First-principles data

Formula & Space group & Case & Method & Remark & Ionisation energy [eV] \\
\hline
HgZnSe2 & Pna21 & (100) surface, 7.2 Å film & PBEsol & - & 5.51 \\
NaTaOCl$_{4}$ & - & neutral Na monovacancy in a sheet, periodic cell with 28 atoms & HSEsol & - & 8.56 \\
CsH2N & - & (110) film, about 10 Å thick (on the ordered crystal's own axes), with Li for the outermost H & HSE06 & - & 1.73 \\
rhombohedral Li$_{2}$TeI$_{6}$ & R-3 & 2D form, 2 monolayers & LDA & - & 6.54 \\
monoclinic Ba$_{2}$Zn$_{2}$PAsO (010) & Cm & 6.1 Å thick film & HSE06 & - & 4.07 \\
tetragonal K$_{2}$MnI$_{5}$ (100) & I4mm & 12.5 Å thick film & r2SCAN+rVV10 & - & 6.14 \\
orthorhombic SrAu$_{2}$SiSe$_{4}$ (010) & I222 & 15.4 Å thick film & PBEsol & - & 4.96 \\
monoclinic ordered In$_{0.5}$Ga$_{0.5}$P$_{0.5}$Sb$_{0.5}$ (010) & Cm & 10.6 Å thick film & PBEsol & - & 4.87 \\
Sr3Cd2P4 & C2/m & (010) surface, 8.6 Å film & LDA & - & 3.02 \\
monoclinic rubidium superoxide (010) & C2/c & 4.5 Å thick film & HSE06 & - & 4.20 \\
cobalt(III) chloride & - & neutral Co monovacancy in a sheet, periodic cell with 32 atoms & mBEEF & - & 7.64 \\
tetragonal BaMgAsF (100) & P4/nmm & 13.1 Å thick film & r²SCAN & - & 3.83 \\
orthorhombic thallium oxychloride & Pmmn & 2D form, layer number N = 1 & vdW-DF3-opt2 & - & 7.63 \\
monoclinic KCaBrI$_{2}$ (010) & P2$_{1}$/m & 4.6 Å thick film & HSE03 & - & 7.10 \\
tetragonal Hf$_{2}$PtSi$_{2}$ (100) & P4/mbm & 6.3 Å thick film & r²SCAN & - & 3.94 \\
LuH2O2Cl & P21/m & (010) surface, 6.9 Å film & r2SCAN+D3(BJ)+SOC & - & 7.52 \\
rhombohedral KNCO (11-20) & R3m & 10.4 Å thick film & HSE06 & - & 6.47 \\
trigonal BaIrPtO$_{6}$ (11-20) & P312 & 10.6 Å thick film & PBEsol & - & 5.50 \\
rhombohedral RbScS$_{2}$ (11-20) & R-3m & 7.6 Å thick film & r²SCAN & - & 4.68 \\
monoclinic TlHClBr (010) & Cm & 10.0 Å thick film & HLE17 & - & 7.38 \\
monoclinic InGaNAs (010) & Cm & 7.4 Å thick film & HSE12s & doubtful: this k-mesh is coarse for a metal & 4.85 \\
orthorhombic ordered Na$_{0.8}$Li$_{0.2}$I (100) & Immm & 4.4 Å thick film & r²SCAN & - & 6.14 \\
In$_{3}$SeF$_{7}$ & - & 2D form & WC & doubtful & 7.51 \\
Ge$_{2}$O$_{3}$ & - & neutral Ge monovacancy (3-fold site) in a sheet, periodic cell with 30 atoms & optB88-vdW & doubtful & 6.41 \\